cuprite Cu2O, vacant O site paired with a vacant O site (Va_{O}–Va_{O}), charge 0, atom: O with 4 Cu at 1.86 to 1.96 Å, 3.4 Å from the defect
functional: r²SCAN
remark: the vacancy's electrons may be shared out unevenly
Bader charge of O (ground state): -1.11 e
change in the Bader charge of O (from the perfect crystal): -0.01 e